DFT results

compound & space group & functional & remark & volume [Å³/atom] \\
\hline
Cu3AuAg2Zn8 & Pm & PET-MAD-S 1.6 (machine-learned potential) & doubtful: the cell's symmetry or starting geometry may have kept it from a lower structure & 14.7 \\
Mo4Ru2NiAl9 & P4mm & HSE12s & - & 14.3 \\